Within r2SCAN+U, BaPuO2 [R-3m, No. 166] is found to have a mean Bader effective charge QB of Ba of 1.04 e, a mean Bader effective charge QB of Pu of 1.82 e and a mean Bader effective charge QB of O of -1.43 e.

Within r2SCAN+U, ZnCo2F6 [P-31m, No. 162] is found to have a compression modulus of 110 GPa.